## Gd3Si5/AlGaAs2(001) stack
r2SCAN with HSE06 band edges results
remark: this method failed a lab check: a barrier's change between two contacts on one III–V crystal; this method failed a lab check: a barrier's change between two nitrides or other such compounds on Si or Ge; 4f levels left out
Schottky barrier Φn: 0.413 eV
Schottky barrier Φp: 1.33 eV

## cubic GaP(110) covered by orthorhombic PrScO3(100)
r2SCAN+rVV10 results
work of separation W_sep: 1.38 J/m2
shortest distance across the interface: 1.95 Å
interface dipole potential: -1.37 eV

## Li/Cd2SeTe(001) stack
r2SCAN with HSE06 band edges results
remark: this method failed a lab check: a barrier's change between two contacts on one III–V crystal; this method failed a lab check: a barrier's change between two nitrides or other such compounds on Si or Ge
Schottky barrier Φn: -0.645 eV
Schottky barrier Φp: 1.74 eV

## cubic CdTe(110) covered by cubic SrTe(100), fit 2
r2SCAN+rVV10 results
work of separation W_sep: 0.259 J/m2
shortest distance across the interface: 3.06 Å
interface dipole potential: -0.777 eV

## Cmcm ZrSi2(010) on P21 HfZrO4(001) [ferroelectric hafnia (100)]
r2SCAN+rVV10 with HSE06 band edges results
remark: this method failed a lab check: a barrier's change between two metals on one substrate
Schottky barrier Φn: 1.14 eV
Schottky barrier Φp: 4.58 eV

## AlZr on top of a-HfSiO4
r2SCAN results
remark: a learned potential made the glass
work function of the separated electrode: 3.50 eV
work of separation W_sep without relaxation: 1.92 J/m2

## Zn2TeSe (R3m)
HSE06 results
electron complexity factor (HSE06): 0.9
smallest principal electron effective mass (HSE06): 0.15 m_e
largest principal electron effective mass (HSE06): 0.15 m_e
smallest HSE06 direct gap between the first and second conduction bands near the band edge: 1.74 eV
assured HSE06 conduction-band complexity factor: 0.9
assured electron density-of-states effective mass (HSE06): 0.14 m_e

## hexagonal KSnAs(10-10)/cubic GeTe(100) heterojunction
r2SCAN+rVV10 with HSE06 band edges results
VBM of the film relative to the substrate: 0.467 eV
CBM of the film relative to the substrate: 1.05 eV

## orthorhombic Ca3VN3(010) covered by H-phase Ti2AlN(0001)
r2SCAN+rVV10 results
remark: this method failed a lab check: work of separation
work of separation W_sep: 2.16 J/m2

## cubic YSb(100) covered by rhombohedral Sb(0001)
r2SCAN+rVV10 results
work of separation W_sep: 0.490 J/m2
shortest distance across the interface: 3.25 Å
contact potential difference Φ(film) − Φ(substrate): 0.167 eV

## orthorhombic Ir2Si(010) covered by cubic Nb3Pt(110)
r2SCAN+rVV10 results
work of separation W_sep: 5.34 J/m2
shortest distance across the interface: 2.66 Å
contact potential difference Φ(film) − Φ(substrate): -1.17 eV

## CuAu-I-type MnPt(001) covered by body-centered cubic Li(100)
r2SCAN+rVV10 results
work of separation W_sep: 3.24 J/m2
shortest distance across the interface: 2.51 Å
contact potential difference Φ(film) − Φ(substrate): -2.22 eV

## P-3m1 Ni2In3(01-11) on F-43m InSb(100)
r2SCAN+rVV10 results
remark: this method failed a lab check: work of separation
work of separation W_sep: 1.16 J/m2

## β-berlinite (aluminum phosphate)
r2SCAN results
lattice mismatch strain on Si(111) (best symmetry-preserving match): 13.2 %
minimum matching area on Si(111) within 2% lattice mismatch: 90 Å²
in-plane strain for the best simple symmetry-conserving match to the silicon (111) substrate: 24.8 %
epitaxial strain on Si(111) (best simple match): 24.8 %

## GeSn (Sn fraction 0.125)–Si0.5Ge0.40625Sn0.09375 heterointerface, strained to Ge0.90625Sn0.09375 (001)
HSE06+SOC results
CBM of the second layer relative to the first layer: -0.0571 eV
VBM of the first layer relative to the second layer: 0.331 eV
computed Eg(first layer): 0.282 eV
computed Eg(second layer): 0.556 eV

## pyrochlore Bi2Ir2O7(100) on tetragonal PtS(101)
r2SCAN+rVV10 with HSE06 band edges results
remark: this method failed a lab check: a barrier's change between two metals on one substrate
Schottky barrier Φn: 0.902 eV
Schottky barrier Φp: 0.665 eV